Computed values

* FeAuSb4 [P2/m], (110) surface plane, 9.4 Å thick film: WC (remark: doubtful: it includes the strain energy of another functional's geometry) surface energy 0.7 J/m²
* Cd3HgZn4Te8 [R3m], vanadium replacing Zn (site 2 of 4), substituted fraction x = 1/12: hybrid DFT (HSE06) substitution energy 0.0 eV
* GaSbSe2Te [P3m1]: r2SCAN+rVV10 density of states within about 0.4 eV of the Fermi level 0.143 states/eV per atom
* CoNi3Al4 [C2/m], Ga_{Co} center, substituted fraction x = 1/4: DFT (r2SCAN) (remark: doubtful) substitution energy 1.8 eV
* Zr2InAl [I4/mmm], Fe_{Al} center, substituted fraction x = 1/8: HSEsol (remark: doubtful) net spin moment of the cell 3.152 μB
* Hg3SSe2 [Cmc21], (100) surface, 12.8 Å film: Stillinger-Weber (force field) surface energy 0.5 J/m²
* TiNb2Sn [P42/mmc], Ta substituting for Nb, 1 in 16: DFT-PBEsol density of states within about 0.4 eV of the Fermi level 1.240 states/eV per atom
* PtAg2 [P-3m1], (10-11) surface plane, 9.2 Å thick film: HISS (remark: doubtful) density of states within about 0.2 eV of the Fermi level 0.274 states/eV per atom
* CdZn4Se4Te [Imm2], (010) surface, 8.2 Å film: hybrid DFT (HSE06) mean distance to the nearest neighbour 2.467 Å, distance between the film's outermost nuclei 6.924 Å, shortest distance between two atoms 2.414 Å
* Pt9CuSn2 [P4/mmm], Au_{Pt} center (site 4 of 4), substituted fraction x = 1/18: DFT-PBEsol density of states within about 0.4 eV of the Fermi level 0.710 states/eV per atom
* Ta2W3C5 [Cm], vanadium replacing W (site 2 of 2), substituted fraction x = 1/9: r2SCAN+SOC substitution energy 0.2 eV
* ReFeP, (010) thin film, thickness of about 8 Å, with substitution of the outermost Fe by Cr: PBEsol+DMFT theoretical band gap 0.0 eV
* Co2PtNi8 [C2/m], (001) surface plane, 10.7 Å thick film: vdW-DF-C09 net magnetic moment 0.8 μB per atom
* HfS2 [R-3m]: rVV10 volume 23 Å³ per atom
* CoSi [Pnma], (100) surface, 5.3 Å film: r2SCAN+rVV10 surface energy 2.9 J/m²
* Cs2Bi2O5 [P1], N_{O} center (site 5 of 5), dopant: N, 20%: hybrid DFT (HSE06) (remark: doubtful: the result may have an error that comes from the set-up or the analysis) theoretical widest gap near the Fermi level 0.947 eV